DFT results

pristine palladium (111) substrate, Si atom (bonded to 2 N and 2 C) of intact adsorbed SiMe2(NMe2)2, coverage 0.95 per nm²
functional: r2SCAN+rVV10
shortest bond length Si-N: 1.79 Å
longest bond length Si-N: 1.80 Å
shortest bond length Si-C: 1.85 Å
longest bond length Si-C: 1.87 Å
height above the adsorbate-free surface's top heavy atom: 3.2 Å

clean β-Si3N4(0001) surface, surface Si atom (bonded to 3 N, and to C of the adsorbate; 0.2 Å below the adsorbate-free surface's top heavy atom) beside intact adsorbed dicobalt hexacarbonyl tert-butylacetylene, coverage 0.67 per nm²
functional: r2SCAN+rVV10
remark: the surface is metastable, as it has a lower form; partly dissociated, with a bond stretched by over 18%; at best metastable, as a reacted form is lower; a bond of the surface opens
shortest bond length Si-N: 1.75 Å
longest bond length Si-N: 1.83 Å
bond length Si-C (to the adsorbate): 1.80 Å